Computed values

r2SCAN predicts that a random alloy of Fe0.5Ti0.5Pt3 (space group Pm-3m) has an average sphere-integrated spin moment magnitude per Fe atom of 3.63 μ_B.